Calculated properties

Formula  Case  Method  Average first-shell Ag–Br distance [Å]  d_avg(Ag–OH₂) [Å]  Total number of HBs donated to the outer solvating waters  Total number of HBs accepted from the outer solvating waters
aqueous [AgBr(H2O)3]  tetrahedral, singlet  B3LYP-D4/C-PCM with 12 explicit outer waters  2.586  2.500  5  5